rev-vdW-DF2 predicts that the band of the rock of CH3 bonded to Si (the highest in wavenumber of 3 such; 3 modes per cell) at the reacting site after the step Si-H* + SiMe3(NMe2) → Si-SiMe3* + HNMe2 on Si(110), with one H on each top Si atom (1.3 nm² cell) (remark: the product may have lower forms) has an ω_harm (intensity-weighted mean) of 832 cm^-1.

HSE06 at r2SCAN's lattice predicts that B_{Si}–N_{O} in alpha-quartz silicon dioxide (charge +1, C1 symmetry, local vibrational mode: the 3rd highest of 3, shared by the defect's N and B, in a phonon gap) (remark: its lab check passed, but had no case like this) has a harmonic wavenumber of 1014 cm^-1.